Computed values

Within binary-encounter-Bethe (BEB) theory on Hartree-Fock orbitals with an ωB97M-V threshold, gaseous SiMeI3 (name: triiodo(methyl)silane) (remark: not checked against measurements) is found to have a total electron-impact ionization cross section at 70 eV of 20.6 Å², a total electron-impact ionization cross section at 100 eV of 18.9 Å², a total electron-impact ionization cross section at 200 eV of 13.8 Å², a total electron-impact ionization cross section at 500 eV of 7.62 Å² and a total electron-impact ionization cross section at 1000 eV of 4.50 Å².
Within binary-encounter-Bethe (BEB) theory on Hartree-Fock orbitals with an ωB97M-V threshold, gaseous AgS (name: silver monosulfide) (remark: not checked against measurements; Hartree-Fock's electronic state may differ from DFT's) is found to have a total electron-impact ionization cross section at 70 eV of 9.20 Å², a total electron-impact ionization cross section at 100 eV of 8.81 Å², a total electron-impact ionization cross section at 200 eV of 7.00 Å², a total electron-impact ionization cross section at 500 eV of 4.19 Å² and a total electron-impact ionization cross section at 1000 eV of 2.57 Å².
Within binary-encounter-Bethe (BEB) theory on Hartree-Fock orbitals with an ωB97M-V threshold, gaseous InF(NH2) (name: amidofluoroindium) (remark: not checked against measurements) is found to have a total electron-impact ionization cross section at 70 eV of 7.11 Å², a total electron-impact ionization cross section at 100 eV of 7.25 Å², a total electron-impact ionization cross section at 200 eV of 6.30 Å², a total electron-impact ionization cross section at 500 eV of 4.04 Å² and a total electron-impact ionization cross section at 1000 eV of 2.55 Å².
gaseous ZnH(SiMe3) (name: hydrido(trimethylsilyl)zinc) was studied in binary-encounter-Bethe (BEB) theory on Hartree-Fock orbitals with an ωB97M-V threshold (remark: not checked against measurements), where its total electron-impact ionization cross section at 70 eV equals 15.7 Å², its total electron-impact ionization cross section at 100 eV equals 15.1 Å², its total electron-impact ionization cross section at 200 eV equals 11.9 Å², its total electron-impact ionization cross section at 500 eV equals 7.10 Å² and its total electron-impact ionization cross section at 1000 eV equals 4.38 Å².